DFT results

According to r2SCAN+rVV10, a Cl atom (bonded to 3 Ta of the surface) of reacted SiMe3Cl (split into C3H9Si (on Ta) and Cl (on Ta)) on bare Ta(110) (coverage 0.81 per nm²) (remark: other products may be lower) has a shortest bond length Cl-Ta (to the surface) of 2.54 Å, a longest bond length Cl-Ta (to the surface) of 2.67 Å and a height above the adsorbate-free surface's top heavy atom of 1.9 Å.